Computed values

HSE06 on r2SCAN geometries gives an O atom (bonded to 1 In, 1 Ga and 2 Zn; 2.83 Å from the defect) at an O vacancy (charge 0; the missing O was bonded to 1 In, 1 Ga and 2 Zn; nearest metals In at 1.7 Å, Zn at 1.9 Å, Zn at 2.2 Å, Ga at 2.6 Å and In at 3.6 Å) in In-Ga-Zn oxide (amorphous, 3:2:1 metal atomic ratio) (remark: such values missed their lab check; a learned potential made the glass; includes a lasting rearrangement of the glass) a C_Q(¹⁷O) of -4.44 MHz.
binary-encounter-Bethe (BEB) theory on G0W0 levels//ωB97X-D3(BJ) gives gaseous Ir(C5Me5)(CO)2 (name: dicarbonyl(pentamethylcyclopentadienyl)iridium) (remark: not checked against measurements) an ionization rate constant Kiz for Maxwellian electrons at Te = 2 eV of 1.9e-15 m³/s, an ionization rate constant Kiz for Maxwellian electrons at Te = 3 eV of 1.1e-14 m³/s, an ionization rate constant Kiz for Maxwellian electrons at Te = 5 eV of 5.9e-14 m³/s and an ionization rate constant Kiz for Maxwellian electrons at Te = 10 eV of 2.8e-13 m³/s.
DD-r2SCAN predicts that Ru replacing Ge in rutile germanium dioxide [P4₂/mnm, tetragonal] (total magnetic moment 2 μB for q = 0 and 1 μB for q = -1) (remark: such barriers missed their lab check, and real ones can be far lower) has a classical barrier to electron trapping by the defect in charge state 0, from configuration-coordinate curves of 0.19 eV, a Marcus barrier for electron capture in charge state 0 of 0.18 eV, a classical hole trapping barrier from configuration-coordinate potential energy curves, defect charge -1 before capture of 2.34 eV and an activation barrier for capture of a hole at charge -1, Marcus model of 2.29 eV.
optB88-vdW on rev-vdW-DF2 geometries gives an ordered monolayer of the alcohol C8H18O (R-OH → RO* + ½ H2, R = octyl) on clean Rh(111) (remark: this kind of calculation missed its lab check) a grafting density σ with minimum energy per molecule (σ = 4.02, 4.6 or 5.36) of 4.02 molecules/nm².
one-shot HSE06 on r2SCAN+rVV10 orbitals and geometries gives a free-standing (101) film of 6 cation layers cut from tetragonal (P42/nmc) ZrO2 (indexed on a 3.6 × 3.6 × 5.2 Å cell, bare, doped with 1 Ce for Zr per 45 Å² cell, dopants in the second cation layer) (remark: the same calculation in r2SCAN+rVV10 missed its lab check) a Ce segregation energy relative to the film centre, negative when favourable of -0.048 eV per Ce.
r2SCAN ΔSCF predicts that an In atom (neighbours O at 2.12, 2.17, 2.19, 2.21 and 2.40 Å; H at 1.91 Å; nearest metal In at 3.12 Å; 1.91 Å from the defect) at an O vacancy holding two H (charge 0; as two H on metals; the missing O was bonded to 3 In and 1 Zn; nearest metals In at 2.1 Å, In at 2.1 Å, Zn at 2.3 Å, In at 2.5 Å and Zn at 2.9 Å) in In-Ga-Zn oxide (amorphous, 3:1:1 metal atomic ratio) (remark: not checked against measurements; a learned potential made the glass) has an In 3d BE shift vs. mean In BE of the defect-free film of 0.00 eV.
r2SCAN ΔSCF on r2SCAN+rVV10 geometries gives a Cl atom (in Cl3In; bonded to In, and to Si of the surface) of reacted InCl3 (inserted into a surface Ge-Si bond) on Si0.5Ge0.5(100)-(2×1), with one H on each dimer atom (coverage 0.82 per nm²) (remark: its lab check passed, but had no case like this; one random arrangement of the alloy; other products may be lower) a BE(Cl 2p3/2) relative to E_vac of the surface prior to adsorption (single-line experimental calibration) of 204.37 eV.
r2SCAN gives Cl replacing C next to P replacing Si in 4H-silicon carbide (lowest-energy configuration for each charge state) (remark: not checked against measurements) a lowest principal elastic dipole moment at charge 0 (positive sign: defect expands the lattice) of 12.7 eV, a median of the three elastic dipole tensor eigenvalues for the defect with charge 0 (positive when the crystal tends to expand) of 17.9 eV and an elastic dipole tensor, max. principal value (q = 0, > 0 for expansion) of 22.4 eV.
DD-r2SCAN gives S replacing N next to Ti replacing Al in wurtzite aluminum nitride [P6₃mc, hexagonal] (lowest-energy configuration for each charge state) (remark: the pair may not be bound; not checked against measurements) a relaxation volume of the defect with charge +2, electron chemical potential at the VBM of 14.6 Å3, a relaxation volume in charge state +2 with the Fermi level at the conduction band minimum of 28.6 Å3, a formation energy shift per percent of tensile biaxial (001) strain, q = +2, at EF = EV of -194 meV/% and a strain sensitivity of the charged-state formation energy at the VBM, q = +2, uniaxial tensile stress along [100], signed per unit tensile strain of -69 meV/%.
r2SCAN ΔSCF predicts that a Ti atom (bonded to 1 H at 1.79 Å, 3 N at 2.06 to 2.12 Å and 1 O at 2.54 Å; bonded to the added H; in the electrode's outer plane that the polarization points away from) at interstitial H (1.8 Å into the orthorhombic Hf0.5Zr0.5O2 from the electrode's outer plane that the polarization points away from) in a stack of orthorhombic Hf₀.₅Zr₀.₅O₂ sandwiched between two TiN(111) electrodes (remark: atoms' shifts narrowly missed their lab check; one small model of the interface; the stack's own moments are left out) has a Fermi-level-referenced Ti 2p3/2 binding energy (calibrated with one measured line) of 454.75 eV and a Ti 2p core-level shift relative to the mean binding energy inside the defect-free electrode of -0.37 eV.
r2SCAN predicts that diffusion of interstitial He in cubic tantalum carbide (TaC) [Fm3̄m, cubic] (at the highest-energy saddle point for 3D diffusion, He coordinated by 2 C and 2 Ta) has an energy ħω of the lower of the two He modes transverse to the diffusion path (frozen lattice) of 78 meV and a higher He vibrational frequency ħω normal to the jump path in a rigid host lattice of 131 meV.
HSE06 + transition-state theory with r2SCAN prefactors gives H interstitial in amorphous In-Ga-O (In:Ga = 1:1) (average of all samples) (remark: a learned potential made the glass; the activation energy is too high, to judge by measurements) a log10 diffusion coefficient (cm²/s) of the defect with charge +1 at T = 100 °C of -19.6, a log10 diffusion coefficient (cm²/s) of the defect with charge +1 at T = 200 °C of -15.7 and a log10 diffusion coefficient (cm²/s) of the defect with charge +1 at T = 300 °C of -13.1.
r2SCAN predicts that an O atom (bonded to 3 Ga; 3.18 Å from the defect) at an O vacancy (charge 0; the missing O was bonded to 3 Ga; nearest metals Ga at 1.6 Å, Ga at 1.7 Å, Ga at 2.1 Å, Zn at 2.8 Å and Ga at 3.0 Å) in Ga-Zn-O in the amorphous phase (Ga:Zn at. ratio 5:1) (remark: not checked against measurements; a learned potential made the glass; with the core hole its sign may differ) has an initial-state O 1s core-level shift (CLS) from the mean O binding energy in the defect-free film of -0.50 eV and a defect-induced initial-state shift in the O 1s binding energy of the same atom of -0.01 eV.
optB86b-vdW on r2SCAN geometries gives Ge migration by the vacancy mechanism in Zr [P63/mmc] (on Zr's site, paired with a vacancy of Zr) (remark: not checked against measurements) an activation energy for migration within the (001) plane of 1.04 eV, an upper bound on the migration barrier for three-dimensional diffusion of 1.17 eV, a highest saddle-point energy for solute jumps, relative to the most stable solute–vacancy pair of 1.04 eV and a binding energy of the solute–vacancy pair (positive values mean binding) of 0.17 eV.
r2SCAN predicts that SnO₂ (space group P42/mnm) with 2.08% of the Sn atoms replaced by As (5.7×10²⁰ cm⁻³) (periodic charge-neutral doping, pristine r2SCAN lattice constants) (remark: not checked against measurements) has an average relative change in lattice parameter for an unconstrained cell of -0.051 %, a (c − c₀)/c₀ expected on cell optimisation of -0.061 %, an eigenstrain perpendicular to the c axis of -0.046 %, a dopant lattice expansion coefficient β = (Δa/a)/N of -0.89 Å3 and a theoretical energy gap change attributable purely to doping-induced lattice strain of 0.018 eV.
r2SCAN ΔSCF on r2SCAN+rVV10 geometries gives a surface Ti atom (bonded to 5 N, and to N of the adsorbate; 0.1 Å below the adsorbate-free surface's top heavy atom) beside intact adsorbed MeNH2 on bare TiN(100) (coverage 0.86 per nm²) (remark: its lab check passed, but had no case like this) a binding energy offset of the titanium 2p3/2 photoemission peak from the substrate's own peak of 0.15 eV, a Ti 2p3/2 CLS in the initial-state approximation, relative to the substrate peak of 0.22 eV and a core-hole screening contribution to the Ti 2p3/2 BE shift relative to the substrate signal of -0.07 eV.
r2SCAN gives interstitial F in RuTi [Pm-3m] (most stable site, F next to 2 Ru and 4 Ti, F taken from HF with release of H2) (remark: not checked against measurements) a solution energy without ZPE correction of 3.44 eV and a heat of solution with zero-point correction of 3.38 eV.
r2SCAN molecular dynamics gives the recoil ejection of Br from the surface of reconstructed OH-terminated amorphous Al₂O₃ after substitution of OH by Br at an areal density of 0.9 nm⁻² (6.992 eV Br recoil perpendicular to and away from the surface, site 0.55 Å below the outermost atom, 1 Br–Al surface bond, cell area 1.11 nm², 0 K, one run) (remark: the fragment may still share charge with the slab where its flight was stopped; a learned potential made the glass) a Br rise (t = 113.8 fs) of 3.53 Å and a Br rise (t = 134.8 fs) of 4.02 Å.
rev-vdW-DF2 predicts that C–N bond scission of adsorbed CN to C* and N* on Pt(111) (remark: not checked against measurements) has a ΔE_rxn (species adsorbed separately) of -0.15 eV.
PBEsol ΔSCF on r2SCAN+rVV10 geometries predicts that a surface O atom (bonded to 3 La, and to Si of the adsorbate; 0.5 Å above the adsorbate-free surface's top heavy atom) beside reacted Si2H6 (split into SiH3 (on O) and SiH3 (on La)) on La₂O₃(0001) (hexagonal phase, clean surface) (areal coverage of 0.83 per square nanometer) (remark: its lab check passed, but had no case like this; other products may be lower; a little less sure, as it converged slowly) has a BE(O 1s) relative to E_vac of the surface prior to adsorption (single-line experimental calibration) of 535.52 eV.
r2SCAN+rVV10 gives MoCl₅ on C-type (bixbyite) Y₂O₃(111) after fluorination to 3.1 bridging F per square nanometre (intact molecule, surface coverage 0.52 nm^-2) a closest bonding distance of adsorbate Cl to surface Y of 2.73 Å, a closest bonding distance of adsorbate Mo to surface O of 1.83 Å and a largest change in Mo-Cl bond length on adsorption of 0.306 Å.
PBE0-D3(BJ)//ωB97X-D3(BJ) predicts that the gas-phase ion-pair formation e⁻ + MoCl4(thf)2 → MoCl4(thf)⁻ + THF⁺ + e⁻ (thf: tetrahydrofuran) (remark: not checked against measurements) has a thermodynamic threshold (T = 0 K) of 7.27 eV.
ωB97M-V/C-PCM//B3LYP-D4 gives the aqueous cleavage of the Ge-Ge bond of GeH(OH)₂-GeH₃ (a cluster model of germanium) by acid hydrolysis with H₃O⁺ (extra explicit H2O: 3, etchant: 1 mol/L, pathway: direct, no adduct) (remark: this method missed its lab check; the change with temperature is unreliable; probably too high, as the hydronium must stay beside the bond; ωB97M-V's barriers for Ge and SiGe are far above those from measured etch rates) a base-10 logarithm of the per-bond Eyring rate in s⁻¹ at 80 °C and an etchant concentration of 1 mol L⁻¹ of -20.7 and a base-10 logarithm of the per-bond Eyring rate in s⁻¹ at 160 °C and an etchant concentration of 1 mol L⁻¹ of -16.6.
HISS gives interstitial O near the a-HfO₂/a-In₃GaZn₂O₈ interface (interface 2, 4.3 Å into a-In₃GaZn₂O₈, bonds to 1 In + 2 O (q = +2) and to 3 In + 1 Zn (q = -2)) (remark: one site in one model; includes a wider rearrangement of the stack; not converged with the cell's size; its depth differs with its charge; the same calculation in HSE06 missed its lab check) a Hubbard U of the defect level, U_eff, with q = 0 as the middle charge state of 1.56 eV.